{"compound": "monoclinic ZrO2", "space_group": "P21/c", "system": "Cl on O's site, charge 0, spin 1/2, on the O site with 3 Zr at a mean 2.09 Å, about C1 symmetry, nucleus: Zr with 7 O at 2.03 to 2.32 Å, 4.02 Å from the atom with the most spin", "method": "DD-PBE0 on HSE06 geometries", "remark": "not checked against measurements", "quadrupole coupling eQVzz/h of ⁹¹Zr [MHz]": -26.8}
{"compound": "hafnium zirconate", "space_group": "Pc", "system": "substitutional lanthanum impurity at the hafnium site, polar orthorhombic phase, Hf and Zr in alternate (001) planes, charge +1, spin 1, about C1 symmetry, nucleus: Zr with 7 O at 2.03 to 2.28 Å, 7.62 Å from the atom with the most spin", "method": "PBEsol on HSE06 geometries", "remark": "a lower, rearranged state exists; the defect's images may have set the spin's place", "quadrupole coupling eQVzz/h of ⁹¹Zr [MHz]": 23.1, "net spin on the atom (in its Voronoi cell) [electrons]": 0.008}